Calculated properties

r2SCAN on HSE06 geometries gives the Cl-F pair (Cl$_\text{O}$–F$_\text{i}$) in monoclinic zirconia (No. 14) (charge +1, spin 1/2, on the O site with 3 Zr at a mean 2.09 Å, about C1 symmetry, nucleus: Zr with 7 O at 2.06 to 2.26 Å, 2.26 Å from the atom with the most spin) (remark: this charge is never the stable one; the isotropic part is numerically unsure by about 3 MHz; the isotropic part lacks core polarization; in a test radical the isotropic part was over 25% off the all-electron value) a ⁹¹Zr isotropic hyperfine coupling constant of 7.26 MHz. DD-PBE0 on HSE06 geometries predicts that the Cu-vacancy pair (Cu$_\text{Zn}$–V$_\text{O}$) in B4 zinc oxide (charge 0, spin 1/2, about Cs symmetry, nucleus: Zn with 4 O at 1.96 to 2.00 Å, 3.19 Å from the atom with the most spin) (remark: this charge is never the stable one; the isotropic part lacks core polarization) has a ⁶⁷Zn isotropic hyperfine interaction A$_{iso}$ of -1.45 MHz and a ⁶⁷Zn anisotropic hyperfine constant b (A∥ = a + 2b) of -0.41 MHz. a mean-field microkinetic model on rev-vdW-DF2 (worse than guessing on published processes) gives Pt thermal ALD on Pt(111) with Pt(CH$_{3}$)$_{2}$(CO)$_{2}$ as the precursor and H$_{2}$O as the co-reactant (doses: 10 Pa for 2 s then 100 Pa for 10 s, with 5 s purges) (remark: this model missed its lab check; the model has no sink for the precursor's carbon, so any that stays limits growth; no sign that the precursor is stable; saturation is unsure, as dense layers rebuild the surface; rests on which adsorbates are assumed to crowd each other; the precursor may go on decomposing, so the real window may end far lower; the film may be impure) a highest temperature of the ALD window, scanned from 50 to 400 °C of 400 °C. optB86b-vdW on r2SCAN geometries gives an Au-for-Al substitution (Au$_\text{Al}$) in cubic platinum dialuminide (No. 225) (remark: not checked against measurements) a heat of solution of gold (references: bulk Au and bulk Al) of 1.32 eV. r2SCAN ΔSCF on HSE06 geometries predicts that an O atom (bonded to 1 H at 0.96 Å and 2 In at 2.17 to 2.27 Å; bonded to the added H; 2.7 Å into the amorphous In2O3 from the interface) at an In vacancy with added 3 H (charge +6; 3.0 Å into the amorphous In2O3 from the interface) in a stack of amorphous HfO2 on amorphous In2O3 (remark: atoms' shifts narrowly missed their lab check; one small model of the interface; includes a wider rearrangement of the stack; an unsure alignment) has an E$_{B}$(O 1s, with defect) − E$_{B}$(O 1s, same atom without defect) of 2.57 eV. rev-vdW-DF2 predicts that Si$_{2}$H$_{6}$ on Si-terminated tetragonal WSi$_{2}$(112) with 6.4 preadsorbed Br atoms per nm² (1.24 nm² cell) (remark: this method missed its lab check on clean surfaces; the surface itself rearranges; the layer has a lower arrangement that the search missed) has an adsorption energy (negative values indicate binding) of -0.34 eV and a change in adsorbate binding energy from the clean surface (positive = weakened, negative = strengthened) of 0.05 eV. RPBE//rev-vdW-DF2 predicts that the reaction NiCp(NO)* → Ni(NO)* + (Cp)* on Ni-terminated δ-Ni2Si(100) (axes b < a < c) precovered with 2.9 N(CH3)2 per nm² (1.05 nm² cell) (remark: the barrier may be too high, as the path starts above the reactants' lowest state; the layer rearranges into a higher form than its reference, and a lower one may exist; a lower path, on which other bonds change too, may exist) has an apparent activation energy relative to the gas-phase reactant of 1.41 eV and an E$_{TS}$(covered) − E$_{TS}$(clean), both relative to the gas phase of 1.75 eV. r2SCAN on r2SCAN+rVV10 geometries predicts that one Kr atom in amorphous LaAlO3 (at one cell's lowest site, centred 1.92 Å from the nearest atom of the undisturbed glass, closest contact Kr to O 2.87 Å) (remark: not checked against measurements; a learned potential made the glass; bonds of the glass change) has an energy of solution from the gas phase (negative if energetically favourable) of 1.40 eV.